According to TPSS, SrMg3PbN4 (#8) (+3% uniaxial strain along [001], other dimensions held) has a computed energy gap of 0.3 eV. At the r2SCAN+D3(BJ) level, C8H9NSe (#2) shows a V/N of 10 A^3/atom. At the PBEsol level, HfGeSi2O8 (#6) shows an average electron effective mass of 0.58 m_e. At the HSE06 level, Cd5BeS3Te3 (Cm) (-3.6% biaxial strain in the (001) plane, other dimensions held) shows a computed minimum vertical band gap of 1.773 eV. According to HSE06, BaSbAs2 (C2/m) (+6.75% shear strain between [010] and [100]) has a computed energy gap of 0.0 eV. According to r2SCAN, Cs2RbTl3I6 (#12) (-1.2% biaxial strain in the (001) plane) has a V/N of 49 A^3/atom. At the PET-OMat-S (machine-learned potential) level, Hf3Si3N8 (#146) shows a lowest ω_opt(Γ) (< 0 if imaginary) of 85.64 cm^-1. At the PBEsol level, RbK3I4 (Cmmm) (on the lattice of RbTl3I4) shows a G_VRH of 6.35 GPa, an E_VRH of 16.65 GPa, a VRH Poisson's ratio of 0.311, a speed of sound (longitudinal, polycrystalline) of 2.588 km/s and a speed of sound (shear waves, polycrystal) of 1.356 km/s.